InBiSe2 (R3m), +0.5% uniaxial strain along [1-100]
functional: rSCAN
harmonic average of the effective mass of holes over crystal directions: 0.257 m0

Li2CdSTe (P3m1)
functional: PET-OMat-S (machine-learned potential)
bulk modulus: 30 GPa

ZrMoSe2Te2 (P2/m)
functional: rVV10
bulk modulus: 36 GPa

Hg2SnS2Te (I4/mmm), at a pressure of 1.5 GPa
functional: HSE
N(E) within ~0.2 eV of EF: 0.198 states/eV per atom